ScHf2Zn9 in C2/m, Ga substituting for Zn (site 2 of 3), 1 in 27 by PET-OMat-S (machine-learned potential) => substitution energy E_sub -0.09 eV
rock-salt CdS in Fm-3m, V substituting for Cd, 6.25% V by r2SCAN => unit-cell edge length a 5.433 Å, avg. dopant–NN distance (6 neighbors) 2.605 Å, change in cell volume per atom -1.122 %
CdHg2Zn2Te5 in C2 by r2SCAN => E_f -0.41 eV/atom
FeCoSi in P-62m by PBEsol (remark: without LO-TO splitting) => highest optical phonon frequency at Γ 501 cm-1
MnCoO4 in C2/m, sheet, 3 layers by r2SCAN+D3(BJ) => avg. NN distance rNN 1.872 Å, height difference Δz between the highest and lowest atoms 10.86 Å, mean interlayer distance 4.481 Å
CaMg2Cu2(100) in I4/mmm, 8.3 Å thick layer by HSE06 => calculated bandgap energy 0.00 eV
YGe in I41/amd by PET-MAD-S 1.6 (machine-learned potential) => E_f -0.98 eV/atom
La5NiTe2(010) in Pbam, 6.3 Å thick layer by HSEsol => density of states N(E) averaged over approximately EF ± 0.2 eV 0.949 states/eV per atom
Li3Tl2Br5 in C2/m, neutral vacancy on the Br sublattice (site 3 of 3), pure-element reservoirs, 30-atom supercell by PET-OMat-S (machine-learned potential) => energy of formation 3.00 eV
HfTaNb2C4 in R3m, O substituting for C (next to 3 Hf and 3 Nb), 1 in every 16 substituted by PBEsol => density of states N(E) averaged over approximately EF ± 0.4 eV 0.290 states/eV per atom
Bi3Te2Se2 in C2/m, (110) surface, 4.2 Å film by HSE06 => calculated bandgap energy 0.00 eV
Pd5Ge in C2/m by r2SCAN => density of states N(E) averaged over approximately EF ± 0.4 eV 0.652 states/eV per atom